DFT results

## TaMo3Se8 [Pm], As_Se center (site 7 of 8), 6.25% As
r²SCAN+D3(BJ) results
lattice constant a: 6.609 Å
lattice parameter b: 3.346 Å
lattice parameter c: 11.60 Å
avg. dopant–NN distance (3 neighbors): 2.540 Å
volume change per atom: -0.739 %

## Sr2MgAu4Si3 [P-4m2], Ni substituting for Si (4-fold site), 1 in 12
r²SCAN results
lattice constant a: 4.409 Å
lattice parameter c: 10.59 Å
avg. dopant–NN distance (4 neighbors): 2.708 Å
volume change per atom: 0.059 %

## PdZnF6 [R-3], Cd_Zn center, 1 in 4
r²SCAN results
lattice constant a: 4.976 Å
lattice parameter c: 13.89 Å
avg. dopant–NN distance (6 neighbors): 2.192 Å
volume change per atom: 2.689 %

## Ag2SnSTe2 [Cm], Se_Te center, 1 in 12
GGA-PBEsol results
lattice constant a: 7.438 Å
lattice parameter b: 13.18 Å
lattice parameter c: 7.052 Å
avg. dopant–NN distance (4 neighbors): 2.614 Å
volume change per atom: -0.997 %

## MgZn2O3 [C2221], Cu_Mg center, 1 in 8
r²SCAN results
lattice constant a: 4.481 Å
lattice parameter b: 13.76 Å
lattice parameter c: 4.587 Å
avg. dopant–NN distance (4 neighbors): 1.973 Å
volume change per atom: -0.164 %

## Pt2NiZn [P4/mmm]
r²SCAN results
lattice constant a: 3.916 Å
lattice parameter c: 3.528 Å

## Mg2CuGaS4 [I-42m], P substituting for S, 1 in 16
r²SCAN results
lattice constant a: 5.499 Å
lattice parameter c: 10.96 Å
avg. dopant–NN distance (4 neighbors): 2.381 Å
volume change per atom: 0.611 %

## CaNi2SiAs [I4mm], P substituting for As, 1 in 5
r²SCAN results
lattice constant a: 3.982 Å
lattice parameter c: 9.700 Å
avg. dopant–NN distance (5 neighbors): 2.286 Å
volume change per atom: -1.264 %

## AuCuSi [F-43m], Co_Cu center, 1 in 8
r²SCAN results
lattice constant a: 5.725 Å
avg. dopant–NN distance (4 neighbors): 2.385 Å
volume change per atom: -1.091 %

## K2NaTlI4 [P2/m], Te_I center (next to 3 K, 2 Na and 1 Tl), 1 in 16
HSE results
lattice constant a: 8.548 Å
lattice parameter b: 4.931 Å
lattice parameter c: 8.529 Å
avg. dopant–NN distance (6 neighbors): 3.431 Å
volume change per atom: -0.742 %

## Ag3CuAl2 [P4mm]
r²SCAN results
lattice constant a: 2.967 Å
lattice parameter c: 10.58 Å
ρ_calc: 7.866 g/cc
⟨dNN⟩: 2.668 Å
shortest nearest-neighbor distance: 2.501 Å

## BaAu2GeTe4 [I222]
r²SCAN results
lattice constant a: 7.245 Å
lattice parameter b: 8.491 Å
lattice parameter c: 8.888 Å